First-principles data

## product complex of the gas-phase protolysis Hf(N(CH3)2)3Cp + CH3OH → Hf(N(CH3)2)2(CH3O)Cp + HN(CH3)2, singlet
PBE0-D3(BJ)//ωB97X-D3(BJ) results
remark: not checked against measurements
relative enthalpy at 298 K (vs. separated reactants): -98.2 kJ mol⁻¹

## product complex of the gas-phase protolysis Sc(Me-amd)Cp2 + HI → Sc(Me-amd)CpI + CpH, singlet; Me-amd: N,N'-dimethylacetamidinate
ωB97M-V//ωB97X-D3(BJ) results
remark: not checked against measurements
relative enthalpy at 298 K (vs. separated reactants): -55.8 kJ mol⁻¹

## intermediate of the gas-phase ligand exchange Ni(CH2CHCH2)Cp + SiH2I2 → NiCpI + SiH2ICH2CHCH2, singlet, whose only reacting bonds are the old Ni-C and the new Ni-I
r²SCAN-D4//ωB97X-D3(BJ) results
remark: not checked against measurements
relative enthalpy at 298 K (vs. separated reactants): 15.0 kJ mol⁻¹

## the product complex of the gas-phase ligand exchange Mo(N(CH3)2)4 + AlH3 → MoH(N(CH3)2)3 + AlH2(N(CH3)2), singlet
ωB97M-V//ωB97X-D3(BJ) results
remark: not checked against measurements
relative enthalpy at 298 K (vs. separated reactants): -156.1 kJ mol⁻¹

## product complex of the gas-phase reaction Mo(MeCp)(CO)2(NO) + SiH(OSiH3)3 → MoH(CO)2(NO) + Si(OSiH3)3(cyclo[C(CH3)CHCHCHCH]), singlet; second reactant: a molecular model of a hydride; surface modeled: silica
r²SCAN-D4//ωB97X-D3(BJ) results
remark: not checked against measurements
relative enthalpy at 298 K (vs. separated reactants): 134.6 kJ mol⁻¹

## the product complex of the gas-phase ligand exchange Pt(CH3)2F4 + Al(CH3)3 → Pt(CH3)3F3 + Al(CH3)2F, singlet
PBE0-D3(BJ)//ωB97X-D3(BJ) results
remark: not checked against measurements
relative enthalpy at 298 K (vs. separated reactants): -378.4 kJ mol⁻¹

## an intermediate of the gas-phase ligand exchange CoCl2 + AlH(CH3)2 → CoHCl + Al(CH3)2Cl, quartet, with both the old and the new bonds
PBE0-D3(BJ)//ωB97X-D3(BJ) results
remark: not checked against measurements
relative enthalpy at 298 K (vs. separated reactants): -159.3 kJ mol⁻¹

## product complex of the gas-phase abstraction Pt(MeCp)(CH3)3 + F → Pt(MeCp)(CH2)(CH3)2 + HF, doublet
ωB97M-V//ωB97X-D3(BJ) results
remark: not checked against measurements
relative enthalpy at 298 K (vs. separated reactants): -177.5 kJ mol⁻¹

## the product complex of the gas-phase protolysis Rh(C2H4)2(acac) + HI → Rh(C2H4)2I + Hacac, singlet; Hacac: acetylacetone (enol), acac: acetylacetonate
r²SCAN-D4//ωB97X-D3(BJ) results
remark: not checked against measurements
relative enthalpy at 298 K (vs. separated reactants): -59.9 kJ mol⁻¹

## intermediate of the gas-phase ligand exchange Ru(C2H5)Cp(CO)2 + Al(CH3)3 → Ru(C2H5)(CH3)(CO)2 + Al(CH3)2Cp, singlet, with both the old and the new bonds
PBE0-D3(BJ)//ωB97X-D3(BJ) results
remark: not checked against measurements
relative enthalpy at 298 K (vs. separated reactants): 41.4 kJ mol⁻¹

## reactant complex of the gas-phase protolysis YCp3 + CH3OH → Y(CH3O)Cp2 + CpH, singlet
PBE0-D3(BJ)//ωB97X-D3(BJ) results
remark: not checked against measurements
relative enthalpy at 298 K (vs. separated reactants): -55.0 kJ mol⁻¹

## intermediate of the gas-phase ligand exchange Rh(CH2CHCH2)3 + Al(N(CH3)2)3 → Rh(CH2CHCH2)2(N(CH3)2) + Al(CH2CHCH2)(N(CH3)2)2, singlet, with both the old and the new bonds
PBE0-D3(BJ)//ωB97X-D3(BJ) results
remark: not checked against measurements
relative enthalpy at 298 K (vs. separated reactants): -34.8 kJ mol⁻¹

## prereaction complex for gas-phase formation of ZrCl$_{2}$F$_{2}$ and HCl from ZrCl$_{3}$F and HF by protonolysis, singlet
ωB97M-V//ωB97X-D3(BJ) results
remark: not checked against measurements
relative enthalpy at 298 K (vs. separated reactants): -31.8 kJ mol⁻¹

## the product complex of the gas-phase abstraction TiBr4 + GeH3 → TiBr3 + GeH3Br, doublet
ωB97M-V//ωB97X-D3(BJ) results
remark: not checked against measurements
relative enthalpy at 298 K (vs. separated reactants): -130.9 kJ mol⁻¹

## product complex of the gas-phase ligand exchange Ru(acac)2(CO)2 + BH3 → RuH(acac)(CO)2 + BH2OC(CH3)(CHC(CH3)(O)), singlet; acac: acetylacetonate
ωB97M-V//ωB97X-D3(BJ) (ωB97X-V for some structures) results
remark: not checked against measurements
relative enthalpy at 298 K (vs. separated reactants): -177.5 kJ mol⁻¹

## product complex of the gas-phase ligand exchange Ir(acac)(cod) + SiH3N(CH3)2 → Ir(N(CH3)2)(cod) + SiH3OC(CH3)(CHC(CH3)(O)), singlet; acac: acetylacetonate, cod: 1,5-cyclooctadiene
PBE0-D3(BJ)//ωB97X-D3(BJ) results
remark: not checked against measurements
relative enthalpy at 298 K (vs. separated reactants): -52.3 kJ mol⁻¹

## reactant complex of the gas-phase protolysis MoO2(acac)2 + (CH3)3CNH2 → MoO2((CH3)3CNH)(acac) + Hacac, singlet; Hacac: acetylacetone (enol), acac: acetylacetonate
r²SCAN-D4//ωB97X-D3(BJ) results
remark: not checked against measurements
relative enthalpy at 298 K (vs. separated reactants): -25.4 kJ mol⁻¹

## prereaction complex for gas-phase formation of MoO$_{2}$(CH$_{3}$O)$_{2}$ and HBr from MoO$_{2}$(CH$_{3}$O)Br and CH$_{3}$OH by protonolysis, singlet
ωB97M-V//ωB97X-D3(BJ) results
remark: not checked against measurements
relative enthalpy at 298 K (vs. separated reactants): -46.0 kJ mol⁻¹

## intermediate of the gas-phase oxidative addition TaHCp2 + GeH4 → TaH2(GeH3)Cp2, triplet, with both the old and the new bonds
r²SCAN-D4//ωB97X-D3(BJ) results
remark: not checked against measurements; strong spin-orbit coupling is left out
relative enthalpy at 298 K (vs. separated reactants): 70.9 kJ mol⁻¹

## post-reaction adduct of the gas-phase exchange reaction NbBr$_{5}$ + Al(N(CH$_{3}$)$_{2}$)3 → Nb(N(CH$_{3}$)$_{2}$)Br$_{4}$ + Al(N(CH$_{3}$)$_{2}$)2Br, singlet
PBE0-D3(BJ)//ωB97X-D3(BJ) results
remark: not checked against measurements
relative enthalpy at 298 K (vs. separated reactants): -150.7 kJ mol⁻¹

## prereaction complex for gas-phase formation of BCl$_{2}$OCH$_{2}$CH$_{3}$ and HCl from BCl$_{3}$ and CH$_{3}$CH$_{2}$OH by protonolysis, singlet
r²SCAN-D4//ωB97X-D3(BJ) results
remark: not checked against measurements
relative enthalpy at 298 K (vs. separated reactants): -51.9 kJ mol⁻¹

## reactant complex of the gas-phase abstraction Pt(CH3)2(cod) + F → Pt(CH2)(CH3)(cod) + HF, doublet; cod: 1,5-cyclooctadiene
r²SCAN-D4//ωB97X-D3(BJ) results
remark: not checked against measurements
relative enthalpy at 298 K (vs. separated reactants): -219.0 kJ mol⁻¹

## pre-reaction complex of the gas-phase oxidative addition IrH(PF$_{3}$)$_{3}$ + CH$_{3}$CH$_{2}$I → IrH(C$_{2}$H$_{5}$)I(PF$_{3}$)$_{3}$, singlet
r²SCAN-D4//ωB97X-D3(BJ) results
remark: not checked against measurements
relative enthalpy at 298 K (vs. separated reactants): -75.1 kJ mol⁻¹

## prereaction complex for gas-phase formation of Mo(CH$_{3}$O)I$_{3}$ and HI from MoI$_{4}$ and CH$_{3}$OH by protonolysis, triplet
r²SCAN-D4//ωB97X-D3(BJ) results
remark: not checked against measurements
relative enthalpy at 298 K (vs. separated reactants): -49.6 kJ mol⁻¹